{"compound": "diffusion of the pair of substitutional As and a vacancy on Si sites along the (011) twin boundary in C54 TiSi2", "system": "with a the shortest axis and c the longest", "method": "RPBE", "remark": "not checked against measurements", "segregation energy from the same defect in bulk TiSi2 (negative if bound) [eV]": -0.57}